| Formula | Symmetry | Method | Result |
|---|---|---|---|
| In8Ga3Bi2 intermetallic | C2/m | r²SCAN | distance between nearest gallium atoms 2.67 angstrom; minimum indium–gallium bond distance d_min 2.93 angstrom; minimum indium–bismuth bond distance d_min 3.14 angstrom |
| rubidium gallium sulfide Rb3GaS3 | C2/m | r2SCAN+rVV10 | minimum gallium–sulfur bond distance d_min 2.25 angstrom; minimum rubidium–sulfur bond distance d_min 3.19 angstrom |
| zirconium titanium nickel phosphide Zr2TiNi4P4 | Pm | r²SCAN | minimum nickel–phosphorus bond distance d_min 2.25 angstrom; minimum titanium–phosphorus bond distance d_min 2.43 angstrom; minimum zirconium–phosphorus bond distance d_min 2.65 angstrom |
| Mg2In intermetallic | P-62m | r²SCAN | minimum magnesium–indium bond distance d_min 2.95 angstrom |
| C6H12O2N2 | P-1 | r2SCAN+rVV10 | minimum hydrogen–nitrogen bond distance d_min 1.02 angstrom; minimum carbon–hydrogen bond distance d_min 1.09 angstrom; minimum carbon–oxygen bond distance d_min 1.25 angstrom |
| Cs4AgIBr2 | P2/m | r2SCAN+rVV10 | minimum cesium–bromine bond distance d_min 3.61 angstrom; minimum cesium–silver bond distance d_min 3.76 angstrom; minimum cesium–iodine bond distance d_min 3.79 angstrom |
| Hf4AuC2Sb | P-6m2 | r²SCAN | minimum hafnium–carbon bond distance d_min 2.28 angstrom; minimum hafnium–gold bond distance d_min 2.93 angstrom; minimum hafnium–antimony bond distance d_min 2.99 angstrom |
| Ba2CmTiO6 | Fm-3m | r²SCAN | minimum titanium–oxygen bond distance d_min 1.97 angstrom; nearest-neighbour distance d(Cm–O) 2.22 angstrom; minimum barium–oxygen bond distance d_min 2.97 angstrom |
| Ra2ScIrO6 | Fm-3m | r²SCAN | minimum iridium–oxygen bond distance d_min 1.99 angstrom; minimum scandium–oxygen bond distance d_min 2.13 angstrom; minimum radium–oxygen bond distance d_min 2.92 angstrom |
| CeZrGe2O8 | I-4m2 | r²SCAN | minimum germanium–oxygen bond distance d_min 1.74 angstrom; minimum zirconium–oxygen bond distance d_min 2.16 angstrom; minimum cerium–oxygen bond distance d_min 2.24 angstrom |
| potassium yttrium iron chloride KYFeCl6 | C2 | r2SCAN+U+rVV10 | minimum iron–chlorine bond distance d_min 2.48 angstrom; minimum yttrium–chlorine bond distance d_min 2.63 angstrom; minimum potassium–chlorine bond distance d_min 3.08 angstrom |
| Zr10CrSb4As | I422 | r²SCAN | minimum chromium–arsenic bond distance d_min 2.76 angstrom; distance between nearest zirconium atoms 2.76 angstrom; minimum zirconium–chromium bond distance d_min 2.84 angstrom; minimum zirconium–antimony bond distance d_min 2.92 angstrom |
| CaNi2Al | Pmmn | r²SCAN | minimum nickel–aluminum bond distance d_min 2.38 angstrom; minimum calcium–nickel bond distance d_min 2.86 angstrom |
| ScHf5Rh6 intermetallic | Cmmm | r²SCAN | minimum hafnium–rhodium bond distance d_min 2.79 angstrom; minimum scandium–rhodium bond distance d_min 2.83 angstrom |
| CrPd4Au2 intermetallic | P1 | r²SCAN | minimum chromium–palladium bond distance d_min 2.70 angstrom; minimum palladium–gold bond distance d_min 2.75 angstrom; distance between nearest palladium atoms 2.76 angstrom |
| Rb2USb2S6 | C2/m | r2SCAN+rVV10 | minimum uranium–sulfur bond distance d_min 2.68 angstrom; minimum antimony–sulfur bond distance d_min 2.72 angstrom; minimum rubidium–sulfur bond distance d_min 3.32 angstrom |
| half-Heusler VRuSb | F-43m | r²SCAN | minimum ruthenium–antimony bond distance d_min 2.60 angstrom; minimum vanadium–ruthenium bond distance d_min 2.60 angstrom |
| SmFe4Al8 intermetallic | I4/mmm | r²SCAN | distance between nearest iron atoms 2.50 angstrom; minimum iron–aluminum bond distance d_min 2.53 angstrom; minimum samarium–aluminum bond distance d_min 3.01 angstrom |
| potassium silver aluminum fluoride K2AgAl3F12 | R-3m | r²SCAN | minimum aluminum–fluorine bond distance d_min 1.76 angstrom; minimum silver–fluorine bond distance d_min 2.48 angstrom; minimum potassium–fluorine bond distance d_min 2.61 angstrom |
| Sr2Ag3In intermetallic | Cm | r²SCAN | minimum silver–indium bond distance d_min 2.83 angstrom; distance between nearest silver atoms 2.85 angstrom; minimum strontium–silver bond distance d_min 3.32 angstrom |
| Ca2Ir4GaP3 | P-4m2 | r²SCAN | minimum iridium–phosphorus bond distance d_min 2.27 angstrom; minimum iridium–gallium bond distance d_min 2.44 angstrom; minimum calcium–iridium bond distance d_min 3.08 angstrom |
| barium silver manganese chloride BaAgMnCl6 | P-31c | r2SCAN+U+rVV10 | minimum manganese–chlorine bond distance d_min 2.46 angstrom; minimum silver–chlorine bond distance d_min 2.67 angstrom; minimum barium–chlorine bond distance d_min 3.06 angstrom |
| RbHgAsSe3 | P21/m | r2SCAN+rVV10 | minimum arsenic–selenium bond distance d_min 2.38 angstrom; minimum mercury–selenium bond distance d_min 2.64 angstrom; minimum rubidium–selenium bond distance d_min 3.42 angstrom |
| MnPtCuZn intermetallic | F-43m | r²SCAN | minimum manganese–copper bond distance d_min 2.61 angstrom; minimum manganese–zinc bond distance d_min 2.61 angstrom; minimum platinum–copper bond distance d_min 2.61 angstrom |